DFT results

W2SeTe3 (space group P2/m), sheet, 1 layer / rVV10 / computed VBM–CBM gap: 1.10 eV
Mn3Ga2Al2, (100)-cut slab, about 8 Å thick (on the ordered crystal's own axes) / HISS / computed VBM–CBM gap: 0.00 eV
Mg3Sc3Pd2Au, (10-10) film, about 12 Å thick (on the ordered crystal's own axes), with Ca for the outermost Mg / HSE06 / computed VBM–CBM gap: 0.00 eV
Ti4TaFe5 (space group No. 123) / PBEsol / computed VBM–CBM gap: 0.00 eV